Calculated properties

reaction Ru(cymene)(chd)* + O* → Ru(cyclo[C(C(CH3)2)CHCHC(CH3)CHCH])(chd)* + OH* on Ru(0001) precovered with 7.5 O per nm², 1.59 nm² cell, chd: 1,3-cyclohexadiene, cymene: p-cymene by RPBE//rev-vdW-DF2 (remark: it binds differently on the clean surface; the clean surface's cell may differ in width) => coverage-induced shift of the transition-state energy from its clean-surface value, both relative to the gas phase -0.87 eV